Calculated properties

Q: What does PBE0-D3(BJ) on r2SCAN+rVV10 geometries give for the reaction Mg-O + HCl → Mg-Cl + H-O of one molecule with one Mg-O bond in MgSiO₃ in non-crystalline form (for one 1.88 Å Mg–O bond giving a low product, where the attacked Mg has 4 O nearest neighbours and the leaving O has 1 Si and 2 Mg at 118° and 119° to the bond) (remark: a learned potential made the glass)?
A: The theoretical zone-center band gap of the bare supercell before adding the molecule is 6.18 eV.